Computed values

When Lu2RaO4 (Cmcm) is calculated with HSE, the calculated band gap is 4.43 eV.